Crystal; Symmetry; Case; Theory; Remark; Result
CuGeF6; No. 2; at 300 K; r2SCAN; -; "a-axis κph within one 100 nm crystallite 4.5 W m⁻¹ K⁻¹; b-axis κph within one 100 nm crystallite 3.4 W m⁻¹ K⁻¹; single-grain lattice thermal conductivity κl (c axis, 100 nm grain) 5.5 W m⁻¹ K⁻¹"
Fr2Ti2O5; No. 12; -; r2SCAN+U; without LO-TO splitting; maximum zone-center phonon frequency (no LO-TO splitting) 877 1/cm